Simulation summary

Q: What does r²SCAN with HSE06 band edges give for a Sc self-interstitial (Sc_i) in CuScS2 in #156 (remark: further charges may be stable)?
A: The number of unpaired electrons in the +3 charge state is 0.00, the number of unpaired electrons in the +2 charge state is 1 and the number of unpaired electrons in the +1 charge state is 0.00.